Calculated properties

amorphous In-Ga-Zn oxide (In:Ga:Zn = 2:1:2), O atom (bonded to 2 In, 1 Ga and 1 Zn; 2.96 Å from the defect) at an O vacancy (charge 0; the missing O was bonded to 2 Ga and 1 Zn; nearest metals Ga at 1.3 Å, Zn at 1.9 Å, Ga at 2.7 Å, Zn at 2.8 Å and In at 3.4 Å); HSE06 on r2SCAN geometries (remark: such values missed their lab check; a learned potential made the glass; includes a lasting rearrangement of the glass); ¹⁷O quadrupole coupling C_Q (eQV_zz/h) 2.52 MHz
reaction AlH(CH3)2* → AlH(CH3)* + CH3* on Al-terminated θ-CuAl2(001) precovered with 1.1 iPr-amd per nm², 1.83 nm² cell, iPr-amd: N,N'-diisopropylacetamidinate; rev-vdW-DF2 (remark: this method puts whole depositions too far uphill); reaction energy with each species adsorbed separately -0.06 eV
NO adsorbed on Ru(0001) already carrying 9.8 CO adsorbates per square nanometre, simulation cell of 1.02 nm² in the surface plane; rev-vdW-DF2 (remark: this method missed its lab check on clean surfaces); chemisorption or physisorption energy (negative if bound) -2.53 eV; E_ads − E_ads(clean surface), positive if weaker 0.33 eV
pristine InP (110) facet, surface P atom (bonded to 2 In, and to O of the adsorbate; 1.3 Å above the adsorbate-free surface's top heavy atom) beside intact adsorbed O2, adsorbate coverage of 0.68 per nm²; PBEsol ΔSCF on r2SCAN+rVV10 geometries (remark: its lab check passed, but had no case like this; a bond of the surface opens); P 2p3/2 BE (vs. E_vac of the adsorbate-free surface, one-point calibration to experiment) 134.49 eV; P 2p3/2 CLS relative to the substrate component 0.98 eV
Ti2AlC in P63/mmc, interstitial argon (Ar_i) diffusion, on the way Ar takes a site of Al and pushes that atom out, at the highest saddle for diffusion within the (001) plane, Ar next to 2 Ti and 3 Al, host Al displaced off the lattice sites; r2SCAN; ħω of Ar (softer of two modes perpendicular to the path, fixed host) 18 meV; higher vibrational energy ħω of Ar perpendicular to the migration path (host atoms fixed) 23 meV
monoclinic ZrO2, palladium substituting for zirconium, spin magnetic moments of 1 and 0 μB in charge states -1 and -2, respectively, metastable in charge state -2; HISS (remark: a lower electronic state was found; the host also self-traps holes; such values missed their lab check); vertical luminescence energy for valence-band hole capture, initial defect charge -2 2.50 eV; vertical valence-band-to-defect transition energy, initial charge -1 4.79 eV
acac* + HCOOH* → Hacac* + HCOO* on Rh(100), Hacac: acetylacetone (enol), acac: acetylacetonate; harmonic transition-state theory on optB88-vdW//rev-vdW-DF2 (remark: the same calculation in rev-vdW-DF2 missed its lab check on barriers; a lower minimum lies just before the saddle); log10 k_fwd (s⁻¹ per site, unit coverages) at 200 °C 13.0; log10 k_fwd (s⁻¹ per site, unit coverages) at 300 °C 13.1; log10 k_fwd (s⁻¹ per site, unit coverages) at 400 °C 13.1
interstitial O near the SiO2/Al0.25Ga0.75N interfaces on both polar faces, 5.7 Å into the amorphous SiO2 from interface 2, the N face, (000-1), of Al0.25Ga0.75N against SiO2, bonded to 1 O + 1 Si at charge +1, bonded to 1 Ga + 1 Si at charge -2, Fermi level at the VBM of Al0.25Ga0.75N, against O2 molecules; HISS (remark: one site in one model; not checked against measurements); E_form(q = +1) 0.66 eV; E_form(q = 0) 1.41 eV
OsAl in Pm-3m, interstitial iodine (I_i) diffusion, I on the Al sublattice in equilibrium, displaced Al ejected, ambient 1 bar HI plus 1 bar H2, dilute-limit, compound formation neglected; r2SCAN + harmonic transition-state theory (remark: not checked against measurements; the lowest interstitial has a host atom off its site, which may take a high barrier to reach; the small cell strains the interstitial, raising its energy; the small cell strains the saddle, raising its energy; one saddle of the network is mostly a move of host atoms, with an assumed prefactor; reaching this path from the most stable site may cost more); log₁₀ of the permeability Φ (atoms m⁻¹ s⁻¹) at 100 °C -141.9; log₁₀ of the permeability Φ (atoms m⁻¹ s⁻¹) at 400 °C -71.4; log₁₀ of the permeability Φ (atoms m⁻¹ s⁻¹) at 800 °C -38.5
aqueous-phase acidic Si–F hydrolysis with H3O⁺ in a Si(SiH3)3–F cluster representing silicon after halogen etching, with 2 extra water molecules treated explicitly, 1 mol L⁻¹ etchant, direct pathway involving no adduct; ωB97M-V/SMD//B3LYP-D4 (remark: this method missed its lab check; probably too high, as the hydronium must stay beside the bond); E_el(reactant complex) − E_el(separated reactants) -20.1 kJ mol⁻¹; electronic energy of the transition state in which Si-O forms, Si-F breaks and one H is transferred, measured from the separated reactants 26.4 kJ mol⁻¹; electronic energy of the product complex relative to the isolated reactants 13.8 kJ mol⁻¹
a-In-Ga-O (cation ratio In:Ga = 1:2), O atom (bonded to 1 In and 2 Ga; 3.32 Å from the defect) at an O vacancy (charge +2; the missing O was bonded to 3 Ga; nearest metals Ga at 2.2 Å, Ga at 2.6 Å, Ga at 2.6 Å, Ga at 3.1 Å and Ga at 3.2 Å); LAK on r2SCAN geometries (remark: such values missed their lab check; a learned potential made the glass; includes a lasting rearrangement of the glass); ¹⁷O quadrupole coupling C_Q (eQV_zz/h) 4.87 MHz
4H-SiC, nitrogen-carbon pair (N_C–C_Si), 4H polytype, charge -1, Cs symmetry, atom: the defect's N, with 3 Si as neighbours; r2SCAN; Einstein frequency along the stiffest axis (all other atoms fixed) 765 cm-1; middle principal Einstein frequency of the atom with the rest of the lattice held fixed 758 cm-1; single-atom vibrational frequency in the softest direction with all other atoms frozen 459 cm-1
tetragonal rutile SnO2, gallium-gallium pair (Ga_Sn–Ga_Sn), charge -1, spin 1/2, about Cs symmetry, nucleus: Ga with 6 O at 1.94 to 2.17 Å, part of the defect, 2.17 Å from the atom with the most spin; PBEsol on HSE06 geometries; ⁶⁹Ga quadrupole coupling constant 9.11 MHz; N↑ − N↓ in the atom's Voronoi cell -0.006 electrons
amorphous Hf2Si2O5N2, reaction Si-O + HBr → Si-Br + H-O of one molecule with one Si-O bond, at one 1.6 Å bond picked for a low transition state and for a low product, with the attacked Si bonded to 3 O and 1 N, and the leaving O to 1 Si and 1 Hf at an angle of 137° to the bond; transition-state theory on r2SCAN+rVV10 (remark: not checked against measurements; a learned potential made the glass; other bonds change too; the highest of 2 saddles; includes the molecule's move from another atom, where it may react more easily; rough, as the saddle's unstable mode wasn't resolved; the attacked bond doesn't fully break; no tunnelling or back reaction); log₁₀ A (pre-exponential factor A in s⁻¹, with zero-point correction, 25 °C) 11.6; log₁₀ A (pre-exponential factor A in s⁻¹, with zero-point correction, 400 °C) 12.0; log₁₀ A (pre-exponential factor A in s⁻¹, with zero-point correction, 900 °C) 12.0
TiB2 in P6/mmm, AlB2-type, (0001)[2-1-10] shear, other stress components relaxed; RPBE; true (Cauchy) shear stress when sheared by 21% 39.2 GPa; true (Cauchy) shear stress when sheared by 24.5% 41.6 GPa; true (Cauchy) shear stress when sheared by 28% 42.8 GPa; true (Cauchy) shear stress when sheared by 31.5% 42.5 GPa; true (Cauchy) shear stress when sheared by 35% 41.5 GPa
a 6-atom Bi cluster on bare RuO2(110), lowest flat-lying form; PBEsol (remark: the slab's magnetism may be an artefact); minimum intra-cluster Bi-Bi bond length 3.03 Å; shortest bond length to surface O 2.15 Å; Q_Bader of the cluster 3.23 e; cluster-projected net spin moment, Hirshfeld scheme 0.0 μ_B; adhesion energy relative to the free cluster frozen in its supported geometry (positive = bound) 9.15 eV
HfSiO4 in I41/amd, silicon-nitrogen pair (Si_Hf–N_O), charge -1, atom: N with 2 Si at 1.67 to 1.71 Å and 1 Hf at 2.23 Å, part of the defect; r2SCAN ΔSCF (remark: such values missed their lab check); N 1s core-level binding energy shift relative to substitutional N on the O site in charge state -1 0.91 eV; initial-state N 1s binding-energy shift with respect to the N_O defect with charge -1 0.75 eV; final-state component of the N 1s CLS (vs. N_O with q = -1) 0.16 eV
regular Ge–Ge bond with 2 extra H near the interface of Ge(001) capped by GeO2 (model 2), at a depth of 0.0 Å in the Ge from interface 1; HISS (remark: one site in one model; the defect moves or rebonds away from this site; not checked against measurements); energy of passivation with H2 molecules as the source or sink of atoms (E_F midway between the Ge VBM and CBM, negative if exothermic) -0.23 eV
clean wurtzite ZnO(10-10) surface, reaction SiH3(NiPr2) → SiH3* + NiPr2* (dissociative adsorption), 1.34 nm² slab cell; r2SCAN+rVV10; zero-point vibrational energy (ZPVE) correction to the adsorption energy of the reactant before it reacts 0.01 eV
Cu diffusion along the coincidence interface of Ru(0001) with bcc Ta(110), 6:5 interface supercell, azimuthal rotation 19.5°, misfit strain of 0.2% and -1.8% taken up by Ta; r2SCAN (remark: this method missed its lab check; an idealized interface; metastable, as the host can rebuild around the defect); segregation energy relative to the most stable site in bulk Ru (negative = favourable) -0.51 eV
a-In–Ga–Zn–O with cation ratio In:Ga:Zn = 4:1:1, O atom (of those within 4 Å) whose 1s level changes most at an O vacancy (charge 0); r2SCAN with half a core hole (remark: such values missed their lab check; a learned potential made the glass; some sites may ionize in a larger cell; some sites aren't minima in HSE06; some sites include a lasting rearrangement of the glass); arithmetic mean of the oxygen K-edge onsets of 25 sites (defined at 0.25 Mb, 1 eV spectral broadening, energy axis calibrated with the measured ZnO peak) 531.27 eV; lowest site-resolved O K-edge NEXAFS onset (25 sites, threshold of 0.25 Mb, spectra broadened by 1 eV and calibrated to the experimental peak of ZnO) 530.31 eV; onset energy E_onset of the O K absorption edge at 0.25 Mb (largest of 25 site values, 1 eV broadening, calibrated against the measured ZnO peak) 532.20 eV; variability (1 SD) of the O K-edge absorption threshold across 25 sites 0.59 eV; average O K-edge XAS onset for the 4 atoms with 2 In and 1 Ga nearest neighbors (σ_abs = 0.25 Mb, 1 eV broadening, calibrated against the measured peak of ZnO) 531.69 eV; average O K-edge XAS onset for the 3 atoms with 2 In and 1 Zn nearest neighbors (σ_abs = 0.25 Mb, 1 eV broadening, calibrated against the measured peak of ZnO) 530.80 eV
wurtzite ZnO with Y on 4.17% of the cation sites and compensating vacancies on 2.08% of the cation sites, stress-free, one quasi-random Zn45Y2O48 cell; r2SCAN (remark: not checked against measurements); unit-cell edge length a 3.253 Å; lattice constant c 5.199 Å
GaN(0001) with 3 Cl per 4 outermost Ga atoms, ligand transfer Cl* + Hacac → acac* + HCl, which hands acac to a top Ga atom (originally bonded to 3 N and 2 Cl), lateral cell area of 1.05 nm²; transition-state theory on r2SCAN+rVV10 (remark: this method missed its lab check on barriers; a higher saddle may lie on the way; other bonds change too; the polar slab has an unscreened field); log10 k (k in s⁻¹) at 150 °C, starting from the adsorbed state 2.9; log10 k (k in s⁻¹) at 250 °C, starting from the adsorbed state 4.7; log10 k (k in s⁻¹) at 350 °C, starting from the adsorbed state 5.9
MgO in Fm-3m, Ti on Mg's site next to interstitial H, charge -1, C3v symmetry; RPBE at r2SCAN's lattice; d(H–Ti) at the defect 1.665 Å
reactant-side complex (gas-phase protolysis, Ga(C2H5)2(CH3O) + CH3OH → Ga(C2H5)(CH3O)2 + C2H6), spin multiplicity 1; ωB97X-D3(BJ); relative entropy at 298 K and 1 bar (vs. separated reactants) -162.7 J/(mol K); sum of Hirshfeld charges on the atoms of the first reactant -0.17 e
wurtzite AlN in P63mc, P on Al's site, net spin 1 μB at charge -1 and 0 μB at charge -2; HISS + one-dimensional multiphonon theory with HSE06 coupling (remark: one charge is never the lowest (negative U); such values missed their lab check badly, and real capture can be far faster); σ_n (direct multiphonon, 300 K, q = -1) 3e-18 cm²
a-In-Ga-O (cation ratio In:Ga = 1:1), O atom (neighbours Ga at 1.85 Å (which has 4 O), Ga at 1.88 Å (5 O), In at 2.21 Å (5 O); 3.9 Å from the defect) at an O vacancy (charge +2; the missing O was bonded to 2 In and 1 Ga; nearest metals In at 2.1 Å, In at 2.7 Å, Ga at 3.0 Å, Ga at 3.0 Å and Ga at 3.2 Å), 1 eV broadening applied, energy calibrant: measured ZnO peak; LAK with a full core hole on r2SCAN geometries (remark: such values missed their lab check; a learned potential made the glass; includes a lasting rearrangement of the glass); onset energy of the oxygen K-edge NEXAFS spectrum at the 0.25 Mb level 532.23 eV; O K-edge absorption centroid position in the 528–548 eV window 538.73 eV; O K-edge XAS peak position (1st of 2 peaks) 534.7 eV; O K-edge photoabsorption peak location (no. 2 of 2) 538.4 eV
6-layer stack of BN in Ab Ca Ab Bc Ab Bc stacking, stacking sequence read from the bottom up, capital letters denote anions; LDA (remark: not checked against measurements); a (constrained to the monolayer lattice constant a_ML) 2.489 Å; electrostatic potential jump from the vacuum below to the vacuum above 147.4 mV; 2D electric polarization along the upward surface normal 1.305 pC/m
diamond cubic Si in Fd-3m, Pt on Si's site next to S on Si's site, charge -1, spin 1/2, about Cs symmetry, nucleus: Si with 1 Pt at 2.35 Å and 3 Si at 2.35 to 2.37 Å, 2.35 Å from the atom with the most spin, mean of 2 alike; r2SCAN on HSE06 geometries (remark: this charge is never the stable one; the isotropic part lacks core polarization); A_iso(²⁹Si) -121 MHz; anisotropic ²⁹Si hyperfine constant b (A∥ = a + 2b) -13.5 MHz
wet-etch step in which HF and H3O⁺ in water jointly break the Si-N bond of the SiCN cluster model Si(OH)3-N(CH3)SiH3, 3 more waters included explicitly, 1 mol dm⁻³ etchant with its components already associated, proceeds associatively; ωB97M-V/SMD//B3LYP-D4 (remark: this method missed its lab check; ωB97M-V's Si-N barriers are far below those from measured etch rates); effective activation Gibbs energy at 25 °C (maximum rise above the lowest preceding minimum, reactants included) 22.6 kJ mol⁻¹; common logarithm of the transition-state theory (TST) rate per bond per second with 1 molar pre-associated etchant at 25 °C 8.8
Si2Cl6 adsorbed on Co/Si-terminated CoSi(100) precovered with 3.4 PF3 per nm², 1.17 nm² cell; rev-vdW-DF2; total net Bader charge summed over the adsorbate atoms -0.60 e; work function change upon adsorption, ΔΦ 0.36 eV; largest harmonic frequency of the adsorbed species 560 cm-1
vacant N site near the interface of Si3N4 on both polar faces of GaN, interface 1 between GaN (Ga face, (0001)) and amorphous Si3N4, 5.1 Å into the Si3N4; HISS (remark: one site in one model; includes a wider rearrangement of the stack; the same calculation in HSE06 missed its lab check); +1/0 CTL relative to the GaN VBM 2.85 eV